First-principles data

1. C13H14ClN3O2 in P21: r²SCAN+rVV10 splitting of the top two valence bands 0.00 eV
2. K3AsO3Se in No. 11: DFT-r2SCAN splitting of the top two valence bands 0.00 eV
3. CaAu2Br8 in I422: r²SCAN+rVV10 splitting of the top two valence bands 0.00 eV
4. C4H5NO2S2 in No. 19: r²SCAN+rVV10 splitting of the top two valence bands 0.11 eV